First-principles data

| crystal | symmetry | system | theory | remark | surface energy [J/m²] |
|---|---|---|---|---|---|
| HfTa5Mo4 | P4/mmm | (110) surface, 4.5 Å film | r2SCAN | - | 2.63 |
| MgVN₂(112̄0) surface | R3̄m | slab thickness = 5.8 Å | SevenNet-0 (machine-learned potential) | - | 1.20 |
| AuGaSe₂(101) surface | I4̄2m | slab thickness = 15.4 Å | HSE06 | - | 0.23 |
| YScCu₂Ga₂(112̄0) surface | P3̄m1 | slab thickness = 4.2 Å | HSE12 | doubtful: it includes the strain energy of another functional's geometry | 1.53 |
| Fe4Pt3Pd2 | C2/m | (001) surface, 7.7 Å film | BEEF-vdW | doubtful: it includes the strain energy of another functional's geometry | 1.95 |
| ordered Ta₀.₅Nb₀.₅Co(010) surface | P2₁/m | slab thickness = 3.9 Å | LDA | doubtful: it includes the strain energy of another functional's geometry | 2.78 |
| Ti₂AgAl₃(112̄0) surface | P3m1 | slab thickness = 8.7 Å | PBEsol | - | 1.49 |
| Sc₄RhNi₂(0001) surface | R3̄m | slab thickness = 21.6 Å | PBEsol | - | 1.08 |
| TiCu₂Ga(110) surface | Fm3̄m | slab thickness = 6.3 Å | r2SCAN+D3(BJ)-ATM | - | 2.03 |
| MgZn₂S₂Te(100) surface | Imm2 | slab thickness = 10.0 Å | PBEsol | - | 0.35 |
| TiTaAl₄(010) surface | Cmcm | slab thickness = 6.1 Å | WC | doubtful: it includes the strain energy of another functional's geometry | 2.01 |
| TiPdNiSn(110) surface | F4̄3m | slab thickness = 8.8 Å | WC | doubtful: it includes the strain energy of another functional's geometry | 1.57 |
| Hf4AlC2Se | P-6m2 | (11-20) surface, 8.3 Å film | PBEsol | - | 2.36 |
| HgZn₂S₃(112̄0) surface | R3m | slab thickness = 5.8 Å | r2SCAN | - | 0.38 |
| cobalt digermanide(101) surface | I4/mcm | slab thickness = 5.6 Å | HSEsol | doubtful: it includes the strain energy of another functional's geometry | 1.21 |
| Hf2TlC | P63/mmc | (10-10) surface, 5.7 Å film | HSE06 | doubtful: it includes the strain energy of another functional's geometry | 2.18 |
| LaPdCuSn2 | P4/nmm | (100) surface, 4.5 Å film | r2SCAN+rVV10 | - | 1.19 |
| CdZn₂S₂Te(112̄0) surface | P3m1 | slab thickness = 8.1 Å | r2SCAN | - | 0.32 |
| Ti₃AuAl₂(010) surface | Cmmm | slab thickness = 17.6 Å | PBEsol | - | 1.97 |
| NiCu₂Al(112̄0) surface | R3m | slab thickness = 7.9 Å | N12 | doubtful: it includes the strain energy of another functional's geometry | 1.70 |
| RuSeTe | P21/c | (010) surface, 12.3 Å film | HSE06 | - | 1.11 |
| Sc3PdO | Cmcm | (110) surface, 12.7 Å film | SevenNet-l3i5 (machine-learned potential) | - | 0.70 |
| PdGaF₆(010) surface | P1̄ | slab thickness = 7.5 Å | HSE06 | doubtful: it includes the strain energy of another functional's geometry | 0.44 |
| NaLi₂LaP₂(101̄0) surface | P3̄m1 | slab thickness = 11.1 Å | LDA (VWN) | doubtful: it includes the strain energy of another functional's geometry | 1.27 |
| Ba4PoI4 | C2/m | (110) surface, 9.2 Å film | PET-MAD-S 1.6 (machine-learned potential) | - | 0.37 |
| Pt₇AlGe₂(100) surface | I4/mmm | slab thickness = 6.0 Å | r2SCAN | - | 1.66 |
| Pt2Ga2Al | P-3m1 | (11-20) surface, 12.7 Å film | r2SCAN+SOC | doubtful: it includes the strain energy of another functional's geometry | 1.28 |
| YScN₂(001) surface | I4₁/amd | slab thickness = 7.0 Å | HISS | doubtful: it includes the strain energy of another functional's geometry | 1.22 |
| MgPb4S4Se | Imm2 | (100) surface, 6.1 Å film | PET-MAD-S 1.6 (machine-learned potential) | - | 0.75 |
| IrCo2NiGa4 | R-3m | (10-10) surface, 3.6 Å film | MACE-MPA-0 (machine-learned potential) | - | 1.43 |
| Cs₂AgIrCl₆(110) surface | Fm3̄m | slab thickness = 14.2 Å | PET-OMat-S (machine-learned potential) | - | 0.18 |
| Ag₅Al₄(110) surface | I4/mmm | slab thickness = 12.3 Å | PBEsol+D3(BJ) | doubtful: it includes the strain energy of another functional's geometry | 1.64 |